Calculated properties

melt-quenched amorphous InGaZnO4 (quench rate 3 K/ps), Zn atom (bonded to 4 O; 3.47 Å from the defect) at an O vacancy (charge 0; the missing O was bonded to 1 Ga and 2 Zn; nearest metals Zn at 1.5 Å, Ga at 1.7 Å, Zn at 1.9 Å, Zn at 3.2 Å and Zn at 3.5 Å); LAK on r²SCAN geometries (remark: such values missed their lab check; a learned potential made the glass); ⁶⁷Zn quadrupolar coupling constant C_Q: 27.1 MHz